Simulation summary

Formula	Symmetry	System	Functional	Remark	Result
tetragonal HfCuGe2	P4/nmm	(1 0 0) surface plane, 3.8 Å thick film	PET-OMAD-S (machine-learned potential)	-	E_surf 1.51 J/m^2
tetragonal GdMn2Si2	I4/mmm	(1 0 0) surface plane, 3.9 Å thick film	DFT (PBEsol)	-	electronic DOS in a window of about ±0.2 eV centered on the Fermi energy 0.929 states/eV per atom; spin polarization near the Fermi level -26.29 %; largest atomic spin magnetic moment 6.903 μB
monoclinic RbCl2F	Cm	F-site O (O_F), substitution level 1/9	hybrid DFT (HSE06)	-	calculated energy separation between the highest filled and lowest empty states 2.046 eV; net spin magnetisation per cell 1 μB; largest atomic spin magnetic moment 0.386 μB
monoclinic Pb3Sn2Se2Te3	C2/m	(1 0 0) surface plane, 6.4 Å thick film	DFT (LDA)	doubtful: it includes the strain energy of another functional's geometry	E_surf 0.54 J/m^2
tetragonal PtAgCu2	P4/mmm	(1 1 0) surface plane, 7.9 Å thick film	DFT (r2SCAN)	-	E_surf 1.61 J/m^2
L12 UAl3	-	(1 1 1) surface plane, 9.7 Å thick film	DFT (r2SCAN)	not the ground state	electronic DOS in a window of about ±0.2 eV centered on the Fermi energy 0.887 states/eV per atom; spin polarization near the Fermi level 32.81 %; largest atomic spin magnetic moment 2.568 μB
In8Te2Se3S3	-	neutral Se-on-In antisite (Se_In) (site 7 of 8) in a sheet, calculated in a cell of 32 atoms	DFT (r2SCAN)	-	net spin magnetisation per cell 1 μB; largest atomic spin magnetic moment 0.335 μB
cubic TaFe4Au	F-43m	-	PBEsol+DMFT	-	largest persistent d-electron local moment in the paramagnet 1.362 μB; maximum short-time (τ = 0) d-shell moment 2.169 μB
BaV2MoO8	C2/m	-	DFT (r2SCAN)	doubtful	largest atomic spin magnetic moment 1.382 μB
Pd6Ag5Bi	Cmmm	(010) surface, 6.2 Å film	DFT (r2SCAN)	-	E_surf 1.29 J/m^2
In2AlN2As	Imm2	(100) surface, 9.2 Å film	hybrid DFT (HSE06)	-	ionization energy 5.64 eV
monoclinic BaSbGaS4	P21/m	neutral vacancy on the S sublattice (V_S) (site 3 of 3), calculated in a cell of 28 atoms	hybrid DFT (HSE06)	-	calculated largest E_g near the Fermi energy 2.514 eV; calculated energy separation between the highest filled and lowest empty states 2.514 eV
tetragonal BeCu2GeSe4	I-42m	Se-site As (As_Se), substitution level 1/16	HSE12	-	electronic DOS in a window of about ±0.4 eV centered on the Fermi energy 0.118 states/eV per atom
YbAl2Ge2	P-3m1	(0001) surface, 20.2 Å film	DFT (r2SCAN)	doubtful	height difference between the highest and lowest nuclei in the film 18.43 angstrom
triclinic SnHgS2	P-1	(1 0 0) surface plane, 11.2 Å thick film	hybrid DFT (HSE06)	doubtful	vacuum work function 5.22 eV
monoclinic Sn2Ge3Si7	Cm	neutral vacancy on the Sn sublattice (V_Sn) (next to 4 Si), calculated in a cell of 36 atoms	DFT (r2SCAN)	-	average outward relaxation of the first-neighbor shell around the defect -0.374 angstrom; largest displacement of a host atom 0.673 angstrom